According to rev-vdW-DF2, Mo(CO)3* on the Mo/N-terminated β-Mo2N(001) surface (remark: some starts fell apart, so it may be short-lived) has a net QTAIM charge on the adsorbate of -1.70 e, a change in work function due to adsorption of one adsorbate per 1.08 nm² of 0.44 eV and a wavenumber of the stiffest harmonic adsorbate mode of 1593 1/cm. According to rev-vdW-DF2, atomic oxygen adsorbed on ruthenium (0001) with oxygen preadsorbed at 9.8 atoms/nm² (lateral cell area: 1.02 nm²) has a net QTAIM charge on the adsorbate of -0.76 e, a Δφ on adsorption of 0.16 eV and a wavenumber of the stiffest harmonic adsorbate mode of 572 1/cm. According to rev-vdW-DF2, SiH4 adsorbed on Si-terminated tetragonal MoSi2(112) precovered with 4.0 N(CH3)2 per nm² (lateral cell area: 1.24 nm²) has a net QTAIM charge on the adsorbate of 0.00 e, a Δφ on adsorption of 0.03 eV and a wavenumber of the stiffest harmonic adsorbate mode of 2177 1/cm. At the rev-vdW-DF2 level, HfNCl<sub>2</sub> on the mixed hafnium/nitrogen-terminated HfN (100) surface (remark: the program warned about an electronic state) shows a net QTAIM charge on the adsorbate of -0.93 e, a change in work function due to adsorption of one adsorbate per 1.03 nm² of 0.69 eV and a wavenumber of the stiffest harmonic adsorbate mode of 763 1/cm. At the rev-vdW-DF2 level, CH<sub>3</sub>N on Cu(111) shows a net QTAIM charge on the adsorbate of -0.66 e, a change in work function due to adsorption of one adsorbate per 0.9 nm² of -0.35 eV and a wavenumber of the stiffest harmonic adsorbate mode of 2963 1/cm. At the r²SCAN+rVV10 level, MgCp2 adsorbed on α-cristobalite SiO2(101) with 4.9 single silanols per nm² (undissociated, 0.61 molecules/nm²) (remark: partly dissociated, with a bond stretched by over 18%) shows a net atoms-in-molecules (Bader) charge on the adsorbate of 0.11 e and an adsorption-induced vacuum level shift of 0.00 eV. According to r²SCAN+rVV10, ZnMe2 adsorbed on bare monoclinic ZrO2(-111) (undissociated, 0.75 molecules/nm²) has a net atoms-in-molecules (Bader) charge on the adsorbate of 0.00 e and an adsorption-induced vacuum level shift of 0.00 eV. At the r²SCAN+rVV10 level, (3-aminopropyl)triethoxysilane adsorbed on hydroxylated anatase TiO2(001), with 4.7 terminal OH per nm² (undissociated, 0.78 molecules/nm²) (remark: the real surface's reconstruction is left out) shows a net atoms-in-molecules (Bader) charge on the adsorbate of 0.19 e and an adsorption-induced vacuum level shift of -1.07 eV.